Formula	Symmetry	Case	Functional	Remark	Result	measured
monoclinic VSiO3	No. 15	-	r2SCAN meta-GGA	not the ground state	lattice constant a 9.498 Å; b-axis lattice constant 8.985 Å; unit-cell parameter c 5.047 Å; density 3.989 g/cm3; nearest-neighbor distance averaged over all atoms 1.715 Å; lattice angle β of the conventional cell 100.9 degrees	-
trigonal RuNi (11-20)	No. 156	7.9 Å film	HSE06 hybrid DFT	-	calculated E_gap 0.00 eV	-
hexagonal PdMoP2	No. 194	point defect Pd_{Mo}^0, 32-atom cell, from the pure elements	DFT (PBEsol)	-	energy of formation 2.09 eV	-
tetragonal AuGaTe2	No. 122	-	r2SCAN meta-GGA	-	formation energy -0.27 eV per atom	-
tetragonal Nb2Pt9Au	No. 123	point defect Ti_{Nb}, 1 in 8	r2SCAN meta-GGA	-	lattice constant a 3.977 Å; unit-cell parameter c 11.89 Å; mean dopant–neighbour distance over the 12 closest atoms 2.782 Å; volume change per atom -0.335 %	-
As2OS2	P1	-	rVV10	-	average volume per atom 21.1 Å³ per atom	-
monoclinic Sr2CuAgZn	No. 8	-	DFT (PBEsol)	-	average volume per atom 24.5 Å³ per atom	-
Pt2Al3	P-3m1	Sn substituting for Al (11-fold site), 1 in 27	MACE-MPA-0 (machine-learned potential)	-	substitution energy 1.35 eV	-
trigonal ordered Sc0.5Al0.5N	No. 156	-	HSE12	-	calculated E_gap 4.76 eV	-
orthorhombic KGaH2 (001)	No. 63	4.5 Å film	HSE06 hybrid DFT	-	CBM depth below vacuum 1.53 eV	-
monoclinic W2CoNi (010)	No. 12	5.5 Å film	DFT (PBEsol)	-	surface energy γ 2.85 J/m^2	-
tetragonal RhNiCu6	No. 123	point defect Li_{Cu} (next to 8 Cu and 4 Rh), 1 in 24	PET-OMat-S (machine-learned potential)	-	substitution energy -0.39 eV	-
tetragonal CeFe2P2	No. 139	point defect Y_{Ce}, 1 in 5	r2SCAN meta-GGA	-	substitution energy -0.04 eV	-
bcc V (10-11)	-	10.2 Å film	HISS	-	workfunction 5.02 eV	V (Im-3m): work function = 4.3 eV (bulk)
Nb2Co3Ge	P63/mmc	(10-10) surface, 8.4 Å film	DFT (PBEsol)	-	calculated E_gap 0.00 eV	-
orthorhombic MgPdAu6 (110)	No. 69	9.3 Å film	r2SCAN meta-GGA	-	surface energy γ 0.96 J/m^2	-